Calculated properties

Task: estimate the PBEsol on rescaled r2SCAN geometries result for Br trapped at a vacancy of Pt in PtAl2 [Fm-3m, No. 225] (remark: not checked against measurements; the lowest interstitial has a host atom off its site, which may take a high barrier to reach; in the undisturbed crystal it would dissolve less, bind to vacancies much more strongly and perhaps move faster).
Answer: log10 of the vacancy concentration per host atom required to trap 50% of the Br at 100 °C -28.3, log10 of the vacancy concentration per host atom required to trap 50% of the Br at 400 °C -15.6 and log10 of the vacancy concentration per host atom required to trap 50% of the Br at 800 °C -9.7

Q: What does r2SCAN+rVV10 on rescaled r2SCAN geometries give for Br trapped at a vacancy of N in WN [Pm-3m, No. 221] (remark: not checked against measurements; the lowest interstitial has a host atom off its site, which may take a high barrier to reach; in the undisturbed crystal it would dissolve less, bind to vacancies much more strongly and perhaps move faster; the small cell strains the interstitial, raising its energy; the small cell strains the trapped impurity, raising its energy)?
A: The log10 of the vacancy concentration per host atom required to trap 50% of the Br at 100 °C is -39.3, the log10 of the vacancy concentration per host atom required to trap 50% of the Br at 400 °C is -21.4 and the log10 of the vacancy concentration per host atom required to trap 50% of the Br at 800 °C is -13.1.